With HISS, we obtain for a-InGaZnO (In:Ga:Zn = 1:1:2) with one O atom replaced by F (at an O position whose bonds measured 1.86 and 1.88 Å to Ga and 1.99 Å to Zn before the defect was introduced) (remark: a learned potential made the glass; not checked against measurements; one site in one model; the ion has left its site, so it's more like an interstitial near a neutral vacancy; includes a lasting rearrangement of the glass) a (+/-) charge transition level below the CBM of -0.38 eV.

With HISS, we obtain for amorphous InGaZnO4 (quenching rate = 3 K/ps) containing one interstitial O2 molecule (average over sites adjacent to voids) (remark: a learned potential made the glass; not checked against measurements, and a related check on crystals missed) a (0/2-) charge transition level below the CBM of 0.98 eV, a (0/-) charge transition level below the CBM of 1.10 eV and a (-/2-) charge transition level below the CBM of 0.86 eV.

With r2SCAN, we obtain for N on O's site in amorphous In-Ga-Zn oxide (In:Ga:Zn = 2:1:1) (at an O site originally bonded to Zn at 1.94 Å, In at 2.12 Å, In at 2.14 Å, In at 2.19 Å) (remark: a learned potential made the glass; not checked against measurements, and a related check on crystals missed; the RPA puts such levels lower in energy; one site in one model) a (+/-) charge transition level below the CBM of 0.72 eV.

Calculations on oxygen interstitial (O_i) in amorphous In-Zn oxide with In:Zn = 2:1 (peroxo site (q = 0 geometry), O(1)–In 2.11/2.23 Å, O(2)–Zn 1.97 Å, O(2)–In 2.20 Å) with HSE06 (remark: a learned potential made the glass; not checked against measurements, and a related check on crystals missed; a single hole may be bound too weakly; one site in one model) yield a (0/-) charge transition level below the CBM of -0.03 eV, a (-/2-) charge transition level below the CBM of 0.73 eV, an acceptor ionization energy (0/-) of 2.00 eV and a (-/2-) charge transition level above the VBM of 1.23 eV.

Calculations on an O2_i molecule in a-In-Ga-Zn-O at an In:Ga:Zn atomic ratio of 1:1:4 (average over sites adjacent to voids) with DD-PBE0 (remark: a learned potential made the glass; not checked against measurements, and a related check on crystals missed) yield a (0/2-) charge transition level below the CBM of 0.99 eV, a (0/-) charge transition level below the CBM of 1.25 eV and a (-/2-) charge transition level below the CBM of 0.74 eV.

Calculations on one N atom replacing one O atom in a-Ga2O3 (at an O site with original Ga–O bond lengths of 1.82, 1.84 and 1.89 Å) with HISS (remark: a learned potential made the glass; not checked against measurements, and a related check on crystals missed; one site in one model) yield a (+/-) charge transition level below the CBM of 1.62 eV and a (+/-) charge transition level above the VBM of 2.87 eV.

With dielectric-dependent range-separated hybrid r²SCAN, we obtain for Cl adatom on free-standing monolayer h-BN (remark: the conduction band edge is a weakly bound state; such values missed their lab check) a donor ionization energy (+/0) of 6.87 eV and a (0/-) charge transition level below the CBM of 4.29 eV.

Calculations on interstitial O in amorphous In-Ga oxide (In:Ga = 1:2) (at a site where it rests at charge 0 as a peroxide ion, with O bonded to Ga at 1.95 Å, In at 2.25 Å, and O bonded to Ga at 1.97 Å, In at 2.30 Å) with DD-PBE0 (remark: a learned potential made the glass; not checked against measurements, and a related check on crystals missed; a single hole may be bound too weakly; one site in one model; includes a lasting rearrangement of the glass; a lower form of another sort isn't counted) yield a (0/-) charge transition level below the CBM of 1.15 eV, a (-/2-) charge transition level below the CBM of 2.14 eV, an acceptor ionization energy (0/-) of 2.65 eV and a (-/2-) charge transition level above the VBM of 1.66 eV.